formula; space group; theory; remark; result
Hf2N2Se; P63/mmc; GGA-PBEsol; -; "C13 99.67 GPa; C33 267.7 GPa; C44 84.40 GPa; Poisson's ratio (Voigt–Reuss–Hill average) 0.302; longitudinal acoustic velocity (polycrystalline average) 5.089 km/s; polycrystalline transverse sound velocity 2.710 km/s"
Al5CuMn4; P4/mmm; GGA-PBEsol; -; "C13 117.2 GPa; C33 154.1 GPa; C44 126.1 GPa; largest atomic spin magnetic moment 2.268 Bohr magnetons; Poisson's ratio (Voigt–Reuss–Hill average) 0.258; longitudinal acoustic velocity (polycrystalline average) 6.822 km/s"
ordered Sr0.8Ca0.2Te; I4/mmm; GGA-PBEsol; -; "C13 10.99 GPa; C33 87.79 GPa; C44 15.34 GPa; Poisson's ratio (Voigt–Reuss–Hill average) 0.246; longitudinal acoustic velocity (polycrystalline average) 3.692 km/s; polycrystalline transverse sound velocity 2.144 km/s"
Al3In4N7; I-4m2; GGA-PBEsol; -; "C13 133.8 GPa; C33 214.1 GPa; C44 102.4 GPa; Poisson's ratio (Voigt–Reuss–Hill average) 0.302; Vickers hardness (empirical model) 11.12 GPa"
Sc2MnGe2; P4/mbm; GGA-PBEsol; not the ground state; "C13 57.68 GPa; C33 169.1 GPa; C44 90.69 GPa; largest atomic spin magnetic moment 2.585 Bohr magnetons; Poisson's ratio (Voigt–Reuss–Hill average) 0.192; longitudinal acoustic velocity (polycrystalline average) 5.898 km/s"
IrCrHf2; P4/mmm; r²SCAN; -; "C13 120.3 GPa; C33 290.1 GPa; C44 92.06 GPa; largest atomic spin magnetic moment 1.690 Bohr magnetons; Poisson's ratio (Voigt–Reuss–Hill average) 0.315; longitudinal acoustic velocity (polycrystalline average) 4.292 km/s"
ZnNi6Hf; P-6m2; r²SCAN; -; "C13 136.3 GPa; C33 316.1 GPa; C44 55.26 GPa; largest atomic spin magnetic moment 0.201 Bohr magnetons; Poisson's ratio (Voigt–Reuss–Hill average) 0.358; longitudinal acoustic velocity (polycrystalline average) 5.086 km/s"
Ag2RhZr; I4/mmm; SG4; -; "C13 110.9 GPa; C33 218.6 GPa; C44 80.50 GPa; Poisson's ratio (Voigt–Reuss–Hill average) 0.336; longitudinal acoustic velocity (polycrystalline average) 4.841 km/s; polycrystalline transverse sound velocity 2.407 km/s"
AlCuNi2; R-3m; GGA-PBEsol; -; "C13 98.09 GPa; C33 347.1 GPa; C44 67.58 GPa; largest atomic spin magnetic moment 0.290 Bohr magnetons; Poisson's ratio (Voigt–Reuss–Hill average) 0.316"
Co4Fe3Ge2; P-3m1; GGA-PBEsol; -; "C13 120.9 GPa; C33 394.3 GPa; C44 76.73 GPa; largest atomic spin magnetic moment 2.783 Bohr magnetons; Poisson's ratio (Voigt–Reuss–Hill average) 0.323; longitudinal acoustic velocity (polycrystalline average) 6.048 km/s"
MgBaAsH; P4/nmm; GGA-PBEsol; -; "C13 27.91 GPa; C33 40.27 GPa; C44 30.98 GPa; Poisson's ratio (Voigt–Reuss–Hill average) 0.225; longitudinal acoustic velocity (polycrystalline average) 4.088 km/s; polycrystalline transverse sound velocity 2.434 km/s"
Ni4Pd3Pt; I4/mmm; GGA-PBEsol; -; "C13 188.1 GPa; C33 275.9 GPa; C44 128.2 GPa; largest atomic spin magnetic moment 0.771 Bohr magnetons; Poisson's ratio (Voigt–Reuss–Hill average) 0.322; longitudinal acoustic velocity (polycrystalline average) 5.257 km/s"
CuNi2Co2; P-3m1; GGA-PBEsol; -; "C13 122.6 GPa; C33 408.2 GPa; C44 82.05 GPa; largest atomic spin magnetic moment 1.649 Bohr magnetons; Poisson's ratio (Voigt–Reuss–Hill average) 0.301; longitudinal acoustic velocity (polycrystalline average) 6.144 km/s"
RhCr2N; R3m; GGA-PBEsol; -; "C13 217.0 GPa; C33 552.1 GPa; C44 132.8 GPa; Poisson's ratio (Voigt–Reuss–Hill average) 0.290; longitudinal acoustic velocity (polycrystalline average) 7.517 km/s; polycrystalline transverse sound velocity 4.089 km/s"
AlRuSrO6; P312; r²SCAN; -; "C13 56.49 GPa; C33 112.1 GPa; C44 37.63 GPa; largest atomic spin magnetic moment 0.615 Bohr magnetons; Poisson's ratio (Voigt–Reuss–Hill average) 0.327; longitudinal acoustic velocity (polycrystalline average) 5.919 km/s"
CrGeO4; I4_1md; GGA-PBEsol; -; "C13 170.4 GPa; C33 506.0 GPa; C44 142.3 GPa; largest atomic spin magnetic moment 1.771 Bohr magnetons; Poisson's ratio (Voigt–Reuss–Hill average) 0.278; longitudinal acoustic velocity (polycrystalline average) 8.685 km/s"
ZnCuNiY; R3m; GGA-PBEsol; -; "C13 56.54 GPa; C33 115.8 GPa; C44 31.51 GPa; Poisson's ratio (Voigt–Reuss–Hill average) 0.315; longitudinal acoustic velocity (polycrystalline average) 4.577 km/s; polycrystalline transverse sound velocity 2.378 km/s"
CoRu5Mo; P3m1; GGA-PBEsol; -; "C13 181.9 GPa; C33 595.6 GPa; C44 159.5 GPa; largest atomic spin magnetic moment 1.202 Bohr magnetons; Poisson's ratio (Voigt–Reuss–Hill average) 0.271"
LaH2Cl; R-3m; rVV10; -; "C13 12.42 GPa; C33 40.45 GPa; C44 11.34 GPa; Poisson's ratio (Voigt–Reuss–Hill average) 0.249"
Zn2MgSSe2; I-4m2; GGA-PBEsol; -; "C13 51.92 GPa; C33 85.51 GPa; C44 28.49 GPa; Poisson's ratio (Voigt–Reuss–Hill average) 0.335; longitudinal acoustic velocity (polycrystalline average) 4.669 km/s; polycrystalline transverse sound velocity 2.327 km/s"
CuNiSc; I4mm; GGA-PBEsol; -; "C13 101.4 GPa; C33 187.9 GPa; C44 52.88 GPa; Poisson's ratio (Voigt–Reuss–Hill average) 0.380"
Zn6AuMn; P4/mmm; HSE; -; "C13 79.91 GPa; C33 105.7 GPa; C44 56.28 GPa; largest atomic spin magnetic moment 4.194 Bohr magnetons; Poisson's ratio (Voigt–Reuss–Hill average) 0.336"
PdAu2In; I-4m2; GGA-PBEsol; -; "C13 145.4 GPa; C33 175.3 GPa; C44 39.21 GPa; Poisson's ratio (Voigt–Reuss–Hill average) 0.417; longitudinal acoustic velocity (polycrystalline average) 3.577 km/s; polycrystalline transverse sound velocity 1.351 km/s"
Fe5TaTi4; P4/mmm; r²SCAN; doubtful; "C13 22.17 GPa; C33 255.8 GPa; C44 84.34 GPa; largest atomic spin magnetic moment 1.199 Bohr magnetons; Poisson's ratio (Voigt–Reuss–Hill average) -0.124; longitudinal acoustic velocity (polycrystalline average) 4.198 km/s"